formula, symmetry, system, functional, remark, result
the reaction O3* → O2* + O* on Ru(10-15), -, -, RPBE//rev-vdW-DF2, not checked against measurements, "reaction energy relative to isolated adsorbed species, without coadsorbate interactions -3.20 eV"
amorphous SiO2 with 4.1 OH per nm², -, "reaction [CO2]H* + RuO4 → [CO2]ORuO2(OH)* at a full inhibitor layer of HCOOH (bound by HCOOH + OH* → CHO2* + H2O; 4.1 per nm²), 1.45 nm² cell, gas at 10 Pa", transition-state theory on optB88-vdW//r²SCAN+rVV10, not checked against measurements; an unconfirmed saddle; one patch of a glass that a learned potential made; the slab has a lower form; with estimated vibrations, "log10 of the net turnover frequency in s⁻¹ at 150 °C, neglecting competing reactions -1.5; log10 of the net turnover frequency in s⁻¹ at 250 °C, neglecting competing reactions -1.3; log10 of the net turnover frequency in s⁻¹ at 350 °C, neglecting competing reactions -1.1"
step in which adsorbed CCHCHCHCHCC and adsorbed O react to give adsorbed CCHCHCCHCC and adsorbed OH on Mo(110), -, -, harmonic transition-state theory on optB88-vdW//rev-vdW-DF2, the same calculation in rev-vdW-DF2 missed its lab check on barriers, "log10(k_f/s⁻¹) at 200 °C, per site at unit coverages -3.4; log10(k_f/s⁻¹) at 300 °C, per site at unit coverages -0.5; log10(k_f/s⁻¹) at 400 °C, per site at unit coverages 1.6; common logarithm of the rate constant of the back reaction in s⁻¹ per site, at 300 °C and unit coverages 6.6"
C_Ir defect 3.5 Å beneath the Si-terminated (011) surface of IrSi, -, "axes b < a < c, C relaxes off the site", r²SCAN+rVV10 on rescaled rev-vdW-DF2 geometries, "the same calculation in rev-vdW-DF2 missed its lab check on pure metals; a whole plane shifted sideways, so it may depend on the slab's size", "substitutional defect formation energy (μ_C from gaseous CH4 minus 2 H2, μ_Ir from bulk solid Ir) 4.49 eV"
am-Al2O3 with a surface OH concentration of 7.2 per nm², -, "N atom (bonded to H and 2 C, and to Al of the surface) of intact adsorbed HNEtMe, coverage 0.90 per nm²", HSE06 ΔSCF on r²SCAN+rVV10 geometries, "one small patch, and a learned potential made the glass; the surface is metastable, as it has a lower form", N 1s XPS peak position on a binding-energy scale zeroed at the adsorbate-free surface's vacuum level and calibrated with one measured line 405.69 eV
gamma-Cu9Al4, -, -, RPBE//rev-vdW-DF2, not checked against measurements, harmonic formation free energy at 200 °C -0.211 eV atom⁻¹; harmonic formation free energy at 300 °C -0.211 eV atom⁻¹; harmonic formation free energy at 400 °C -0.212 eV atom⁻¹
amorphous InGaZnO4, -, "O atom (bonded to 3 In and 1 Zn; 3.37 Å from the defect) at an O vacancy (charge +2; the missing O was bonded to 3 In and 1 Ga; nearest metals Ga at 2.1 Å, In at 2.3 Å, In at 2.4 Å, In at 2.5 Å and Zn at 3.1 Å)", r2SCAN, "not checked against measurements; a learned potential made the glass; includes a lasting rearrangement of the glass; without the cell's charged background, about 0.2 eV higher per unit of positive charge; with the core hole its sign may differ", "initial-state O 1s binding energy relative to the average for oxygen in the defect-free film -0.02 eV; initial-state contribution to the O 1s binding energy shift, referenced to the same atom with no defect present -0.05 eV"
a shorted capacitor of wurtzite ZnO (0001) between Ta-ended TaN(111) electrodes, -, "8 cation planes thick, rock-salt TaN strained to fit the film, single domain", r²SCAN+rVV10, not checked against measurements; an interface reacted, out-of-plane strain at the film center relative to bulk with the same in-plane lattice parameters -0.1 %
rutile SnO2, P42/mnm, "Er on Sn's site, charge -1, no free-carrier scattering, averaged over directions", r²SCAN + T-matrix and Boltzmann transport, this method missed its lab check on dopants that give free carriers; the defect's scattering is probably a little low, "k_L (300 K, defect conc. 1e17 cm⁻³) 47.1 W/mK; 300 K lattice thermal conductivity at a defect density of 1E18 cm-3 46.9 W/mK; lattice thermal conductivity at 300 K for a defect concentration of 1 × 10¹⁹ cm⁻³ 45.1 W/mK; lattice thermal conductivity (LTC) with 1 × 10^20 defects/cm^3 at T = 300 K 35.4 W/mK; phonon heat conductivity for 1 × 10²¹ defects per cubic centimeter at 300 K 18.0 W/mK"
cubic BAs, F-43m, "Si on B's site, in its lowest form at each charge", HSE06, not checked against measurements, "defect relaxation volume in charge state +1 at E_F = E_VBM 14.0 Å³; relaxation volume at charge +1, Fermi level at the bottom of the conduction band 12.9 Å³; strain derivative of the defect formation energy, dE_f/dε, for biaxial tension in the (001) plane, q = +1, E_F at the VBM -193 meV/%; ∂E_form/∂ε for [110] uniaxial loading with free lateral relaxation, tensile strain positive, charge +1, Fermi energy at the VBM -95 meV/%"
the reaction SiCl3I* → SiCl2I* + Cl* on Si-terminated C49-TiSi2(021) (axes a < c < b), -, -, RPBE//rev-vdW-DF2, not checked against measurements; the surface itself rearranges; a bond is so stretched that an adsorbate may be little more than its pieces, "reaction energy relative to isolated adsorbed species, without coadsorbate interactions -0.38 eV"
gas-phase reaction TiCp2(OiPr)2 → TiCp2H(OiPr) + Me2CO, -, -, PBE0-D3(BJ), not checked against measurements, "enthalpy of activation, ΔH‡, at T = 298 K for one step 194.2 kJ mol⁻¹; molar entropy of activation for one step at 298 K and 1 bar -13 J/(mol K)"
reaction CH3* → CH2* + H* on Si-terminated ZrSi2(021) (axes c < a < b), -, -, r²SCAN+rVV10//rev-vdW-DF2, the same calculation in rev-vdW-DF2 missed its lab check, transition-state energy relative to the adsorbed reactant 1.15 eV
(2×1) phase of H-covered Si(001), -, "band of the twist of SiH2 bonded to two Si (one mode per cell) at the reacting site before the step H* + H* → H2(g) (with both atoms from the first of two neighbouring top atoms that aren't dimerised (SiH-H and GeH-H); each site atom also has an outer H), 2.4 nm² cell", PBEsol, not checked against measurements, out-of-plane IR intensity per cell 0.0 km/mol
Si-terminated CoSi2(111) with an adlayer of CH3C, -, 1.12 nm² cell, rev-vdW-DF2, not checked against measurements; the surface itself rearranges; lies above a mixture of thinner and denser layers in rev-vdW-DF2, "mean formation energy per adsorbate at 2.7 per nm², against CH4(g) and H2(g) 2.38 eV; mean formation energy per adsorbate at 4.5 per nm², against CH4(g) and H2(g) 2.34 eV"
precursor complex in the gas-phase formation of Si(CH3)3(OB(OSiH3)2) and CH3OH from Si(CH3)3(OCH3) and B(OH)(OSiH3)2, -, singlet; second reactant: a molecular model of boron's hydroxyl; surface modeled: silica, ωB97X-D3(BJ), -, entropy change from the isolated reactants at 298 K and 1 bar -161.9 J/(mol K); Hirshfeld charge of the first reactant fragment 0.11 e
"amorphous multicomponent oxide with In, Ga and Zn cations in a mole ratio of 4:2:3", -, "O atom (bonded to 1 In, 1 Ga and 1 Zn; 3.37 Å from the defect) at interstitial H (charge -1; as a hydroxyl; nearest metals Zn at 2.7 Å, Ga at 2.7 Å, Zn at 2.7 Å, In at 2.8 Å and In at 3.0 Å)", LAK on r²SCAN geometries, "such values missed their lab check; a learned potential made the glass; metals trap two of the electrons, and in HSE06 such forms are almost never as stable as charge +1; includes a lasting rearrangement of the glass", ¹⁷O QCC (C_Q) 5.03 MHz
GaAs, -, "H-H pair (H_i–H_i), charge 0, Cs but nearly D2d symmetry, local vibrational mode: the highest of 4, mainly a stretch of H-H", PBEsol at r²SCAN's lattice, -, harmonic wavenumber for a supercell of 64 lattice sites with single-k-point sampling 3801 cm^-1
unsupported 6-cation-layer (001) slab cleaved from ferroelectric o-Hf0.5Zr0.5O2 (Pca21), -, "polar axis c, Hf and Zr in alternate planes, with 1 H2O taken up on each face and 1 × (H⁺ taken off on the positive face and H⁺ added on the negative face) per 26 Å² cell", r²SCAN+rVV10, not checked against measurements, "Δd_1,2/d_bulk (cation layers counted from the positive-polarization face) -4.0 %; Δd_2,3/d_bulk (cation layers counted from the positive-polarization face) -0.6 %; Δd_3,4/d_bulk (cation layers counted from the positive-polarization face) -0.5 %; Δd_4,5/d_bulk (cation layers counted from the positive-polarization face) 0.0 %; Δd_5,6/d_bulk (cation layers counted from the positive-polarization face) -0.8 %"
the gas-phase reaction Si(CH3)3(N(CH3)2) + cyclo[OSiH2OSiH2OSiH2OSiH2] → Si(CH3)3(OSiH2OSiH2OSiH2OSiH2N(CH3)2), -, second reactant: a molecular model of a siloxane ring of four Si; surface modeled: silica, transition-state theory with Eckart tunneling on PBE0-D3(BJ)//ωB97X-D3(BJ), not checked against measurements, log10 of the high-pressure-limit rate constant (cm³ molecule⁻¹ s⁻¹) at 100 °C -31.7; log10 of the high-pressure-limit rate constant (cm³ molecule⁻¹ s⁻¹) at 200 °C -28.7; log10 of the high-pressure-limit rate constant (cm³ molecule⁻¹ s⁻¹) at 300 °C -26.8; log10 of the high-pressure-limit rate constant (cm³ molecule⁻¹ s⁻¹) at 400 °C -25.3
the aqueous cleavage of the Si-O bond of Si(OH)3-OSiH3 (a cluster model of SiO2) by H2PO4⁻, -, "3 further explicit waters, etchant at 1 mol/L, associative path", ωB97M-V/C-PCM//B3LYP-D4, this method missed its lab check, "ΔG(separated reactants → reactant complex) at 25 °C 0.0 kJ mol⁻¹; ΔG_TS1 relative to the sum of the isolated reactants (Si–O bond making, T = 25 °C) 26.0 kJ mol⁻¹; ΔG(INT1, adduct) at 25 °C relative to separated reactants 21.1 kJ mol⁻¹; Gibbs free energy of the second transition state (H transfer) relative to the separated reactants at 25 °C 56.6 kJ mol⁻¹; ΔG(IM2) relative to isolated reactants (adduct, T = 25 °C) 54.8 kJ mol⁻¹; Gibbs free energy of the product complex relative to the separated reactants at 25 °C 7.6 kJ mol⁻¹"
fcc Ir, Fm-3m, Ti on Ir's site, r2SCAN, the same calculation in PBEsol missed its lab check, isotropic elastic dipole (positive for lattice expansion) 1.0 eV
orthorhombic GeSe, -, interstitial O atom (O_i), DD-RSH-CAM, -, nearest-neighbor O-Ge distance (charge state 0) 1.73 Å; nearest-neighbor O-Ge distance (charge state -2) 1.88 Å
gas-phase dissociative electron attachment e⁻ + SiMe2(NCO) → SiMe2 + NCO⁻, -, -, PBE0-D3(BJ)//ωB97X-D3(BJ), not checked against measurements, thermochemical threshold E_th(0 K) 0.84 eV
clean Co(0001) surface, -, "surface Co atom (bonded to H and 9 Co, and to C of the adsorbate; 0.1 Å above the adsorbate-free surface's top heavy atom) beside reacted Pt(MeCp)Me3 (split into C7H10Pt (on Co) and 2 × CH3 (on Co)), coverage 1.19 per nm²", r²SCAN on r²SCAN+rVV10 geometries, other products may be lower, "Bader atomic charge q(Co) in the electronic ground state 0.06 e; Co Bader charge (core-hole state, incl. hole charge) -0.04 e; site-resolved Co spin moment in the electronic ground state 1.76 μ_B; spin moment on the cobalt atom in the core-hole final state 0.48 μ_B"
monocation [Cu(C2H3N3)(H2O)2]⁺ in water solution, -, "T-shaped, singlet, ligand bound by 1 ring N, protonated at ring N; ligand, in any protonation state: 1,2,3-triazole", ωB97M-V/SMD//B3LYP-D4 with 12 explicit outer waters, -, net IAO charge on the outer-sphere waters 0.22 e
bixbyite In2O3, Ia-3, interstitial Cu, DD-RSH-CAM, a lower state may be missing; less sure for a partly filled d or f shell; the carriers may be the host's own; a charge may not be stable; the host's gap may be too wide; this method missed its lab check, triple donor level (3+/2+) above E_v 0.50 eV; triple donor level (3+/2+) below E_c 3.18 eV
hexagonal NbN, "P-6m2, #187", "W impurity, rich limits set by the pure elements or spontaneous vacancies, ignoring other compounds", optB86b-vdW on r²SCAN geometries, the same calculation in r2SCAN missed its lab check, "equilibrium activation energy Q for diffusion via Nb vacancies in the Nb-rich limit, measured from its lowest-energy site 6.83 eV; N-rich equilibrium activation enthalpy of diffusion via V_Nb, with its most stable site as the zero of energy 4.16 eV"
tin-doped silicon (Fd-3m) with a substitutional dopant concentration of 3.9×10²⁰ cm⁻³ (0.781 at.%), -, "periodic array of neutral dopants, at the undoped r2SCAN lattice, no spin-orbit coupling", LAK on r²SCAN geometries, not checked against measurements, "energy shift of the top of the valence band on doping, with the cores of the host atoms lined up 0.025 eV; Bloch character retained by the valence band edge 98 %; Sn-projected weight of the valence-band edge 3.0 %; ΔE_C on doping (host-core aligned) 0.000 eV; unfolded spectral weight of the conduction band minimum 99 %; proportion of the CBM wavefunction residing on Sn 1.1 %"
m-ZrO2, -, "Pt-on-Zr substitution (Pt_Zr), charge 0, atom: O with 1 Pt at 1.98 Å and 2 Zr at 2.08 to 2.12 Å, 2.0 Å from the defect", r²SCAN ΔSCF, such values missed their lab check, O 1s binding energy shift with respect to the corresponding site in the pristine bulk 0.62 eV; O 1s XPS chemical shift vs. the mean of all oxygen sites in the defect-free crystal 0.40 eV; initial-state O 1s binding-energy shift with respect to the corresponding site in the pristine crystal 0.90 eV; final-state term of the O 1s CLS (referenced to the equivalent site in the defect-free bulk) -0.28 eV
gas-phase reaction Nb(N(CH3)2)5 → NbH(N(CH3)2)4 + CH3NCH2, -, -, transition-state theory on CCSD(T)//PBE0-D3(BJ) with Lindemann falloff, the same calculation in ωB97M-V missed its lab check on main-group rates; the saddle lies below the separated products, "log10 k(T, p) in s⁻¹ for T = 300 °C, p = 100 Pa, bath gas N2 -0.2"
Cu_Mo defect 0.6 Å beneath the Si-terminated (110) surface of Mo3Si, -, -, rev-vdW-DF2, -, height h of Cu above the top atoms of the bare surface -0.53 Å; Cu displacement from the ideal lattice site 0.23 Å; shortest d(Cu–Si) 2.53 Å; shortest d(Cu–Mo) 2.69 Å; q_Bader(Cu) -0.01 e; max. host atom displacement 0.05 Å